When CsRbGeS₃ (space group C2/m) is calculated with r2SCAN+rVV10, the B0 is 19 GPa. When ordered GaAs₀.₂₅P₀.₇₅ (space group P4̄3m) is calculated with GW (G0W0 from r2SCAN), the computed bandgap energy is 2.1 eV. When GaAs0.25P0.75 (alloy, F-43m) is measured, the band gap is 2.12 eV (300 K, indirect, single-crystal epitaxial film, optical measurement). We ran r²SCAN on CeZnTl (space group P6₃/mmc) and found that its cell volume per atom is 25 A^3/atom. We ran r²SCAN on CsGdO2 (space group R-3m) and found that its largest local spin moment inside an integration sphere is 6.87 μB.